| Crystal | System | Theory | Softest optical mode frequency at q = 0 (negative if unstable) [cm-1] | Direction-averaged optical dielectric constant | Directionally averaged long-wavelength refractive index | measured |
|---|---|---|---|---|---|---|
| t-HfO2 | +2% uniaxial strain along [110], other dimensions held | DFT-r2SCAN | -29.26 | 4.730 | 2.175 | unstrained HfO2 (phase not stated): electronic permittivity 4 (from refractive index squared), refractive index 2.08 (at 480 nm) |